optB88-vdW run on TaSiC2 [R3m], neutral vacant Ta site, 28-atom cell finished: density of states within about 0.4 eV of the Fermi level = 0.254 states/eV per atom
PBE run on VAlO3 [R3c] (remark: doubtful) finished: density of states within about 0.4 eV of the Fermi level = 0.550 states/eV per atom, spin polarisation near the Fermi level = 100 %
r2SCAN run on Si5C2Ge2Sn [R3m], B substituting for C (site 1 of 2), 25% B finished: density of states within about 0.4 eV of the Fermi level = 0.187 states/eV per atom
r2SCAN run on TiMoN2 [P-6] (remark: doubtful) finished: density of states within about 0.4 eV of the Fermi level = 0.201 states/eV per atom
LAK run on LuH2 [I4/mmm], neutral vacant H site, under -2% of biaxial strain in the (001) plane, 24-atom cell finished: density of states within about 0.4 eV of the Fermi level = 0.208 states/eV per atom
SCAN run on ZrN [P-3m1] finished: density of states within about 0.4 eV of the Fermi level = 0.322 states/eV per atom
PBEsol run on C14 MgZn2, In at the Mg position, 1 in 12 finished: density of states within about 0.4 eV of the Fermi level = 0.268 states/eV per atom
LDA run on Ta2W3Ge2Si8 [Fmm2], Ga substituting for Ge, 25% Ga finished: density of states within about 0.4 eV of the Fermi level = 0.265 states/eV per atom
r2SCAN+rVV10 run on Zr3Nb2Ga3 [P6_3/mcm], Zn at the Ga position, 1 in 12 finished: density of states within about 0.4 eV of the Fermi level = 0.619 states/eV per atom
r2SCAN run on AlSi2 [R-3m] (remark: doubtful) finished: density of states within about 0.4 eV of the Fermi level = 0.303 states/eV per atom
PBEsol run on Ti3Ta2Si3 [Ama2], neutral vacant Si site (site 3 of 3), 32-atom cell (remark: doubtful: the average over energy may be far from the value at the Fermi level itself, and can even change the other way) finished: density of states within about 0.4 eV of the Fermi level = 0.786 states/eV per atom
rev-vdW-DF2 run on WGeSi [I4mm], Al at the Ge position, 20% Al (remark: doubtful: the average over energy may be far from the value at the Fermi level itself, and can even change the other way) finished: density of states within about 0.4 eV of the Fermi level = 0.229 states/eV per atom
PBE run on LaPd2Zn [P6_3/mmc], neutral C interstitial, 32-atom cell finished: density of states within about 0.4 eV of the Fermi level = 0.439 states/eV per atom
r2SCAN run on Hf5ZrTiN7 [R3m] finished: density of states within about 0.4 eV of the Fermi level = 0.315 states/eV per atom
r2SCAN run on TiVO4 [P-42_1m] finished: density of states within about 0.4 eV of the Fermi level = 0.351 states/eV per atom, spin polarisation near the Fermi level = 99.56 %, largest spin moment on one atom = 1.022 μB
PBE run on Ga5AlN5P [P3m1] finished: density of states within about 0.4 eV of the Fermi level = 0.054 states/eV per atom
rSCAN run on Ta2NbGe6 [C222] finished: density of states within about 0.4 eV of the Fermi level = 0.326 states/eV per atom
LDA run on NbWS2Se2 [P-6m2], neutral W-on-Nb antisite defect, 24-atom cell (remark: doubtful) finished: density of states within about 0.4 eV of the Fermi level = 0.327 states/eV per atom
PBE+D3(BJ)-ATM run on PtPd2 [P-3m1], neutral vacant Pd site (next to 9 Pd and 3 Pt), 24-atom cell (remark: doubtful) finished: density of states within about 0.4 eV of the Fermi level = 1.508 states/eV per atom
r2SCAN run on delta′-Ti2N [I4_1/amd], C at the N position, 1 in 10 finished: density of states within about 0.4 eV of the Fermi level = 0.454 states/eV per atom
rSCAN run on NaBaIn2GaP4 [P-42m] (remark: doubtful) finished: density of states within about 0.4 eV of the Fermi level = 0.061 states/eV per atom
vdW-DF-C09 run on TiGeSi [Fdd2], neutral vacant Ge site, 36-atom cell finished: density of states within about 0.4 eV of the Fermi level = 0.456 states/eV per atom
PW91 run on NbMoN2 [Pmm2], neutral N self-interstitial, 32-atom cell finished: density of states within about 0.4 eV of the Fermi level = 0.358 states/eV per atom
PBE run on MgNi4S8 [R-3m], Zn at the Ni position (site 2 of 2), 1 in 8 (remark: doubtful) finished: density of states within about 0.4 eV of the Fermi level = 0.361 states/eV per atom